First-principles data

the gas-phase ion-pair formation e⁻ + LaMe3 → LaMe2⁺ + CH3⁻ + e⁻ by B2GP-PLYP-D3(BJ)//ωB97X-D3(BJ) (remark: not checked against measurements) → thermochemical threshold energy at 0 K 7.92 eV
the gas-phase dissociative electron attachment e⁻ + SrBr2 → SrBr⁻ + Br by ωB97M-V//ωB97X-D3(BJ) (remark: not checked against measurements) → thermochemical threshold energy at 0 K 3.09 eV
gas-phase dissociative electron attachment e⁻ + Mo(CO)3(PMe3) → Mo(CO)3⁻ + PMe3 by PBE0-D3(BJ)//ωB97X-D3(BJ) (remark: not checked against measurements) → thermochemical threshold energy at 0 K 0.58 eV
electron-impact cracking of Al(O2CH)2 gas to Al(O2CH)⁺ + O2CH + 2e⁻ by PBE0-D3(BJ)//ωB97X-D3(BJ) (remark: not checked against measurements) → thermochemical threshold energy at 0 K 12.02 eV
dissociative electron ionisation of an isolated IrF(CO)3 molecule giving neutral Ir(CO)3, F⁺ and 2 outgoing electrons by B2GP-PLYP-D3(BJ)//ωB97X-D3(BJ) (remark: not checked against measurements) → thermochemical threshold energy at 0 K 22.01 eV
SiCl(g) + e⁻ → Si⁻(g) + Cl(g) by PBE0-D3(BJ)//ωB97X-D3(BJ) (remark: not checked against measurements) → thermochemical threshold energy at 0 K 2.97 eV
electron-induced dipolar dissociation of gaseous MoSF into S⁻ and MoF⁺ by ωB97M-V//ωB97X-D3(BJ) (remark: not checked against measurements; unsure, as CCSD(T) disagrees) → thermochemical threshold energy at 0 K 10.18 eV
gas-phase dissociative ionization e⁻ + SnCl(NMe2)2 → SnCl(NMe2) + NMe2⁺ + 2 e⁻ by ωB97M-V//ωB97X-D3(BJ) (remark: not checked against measurements; a ground state's spin is unsure; the ion is taken intact, though it has a lower isomer) → thermochemical threshold energy at 0 K 9.47 eV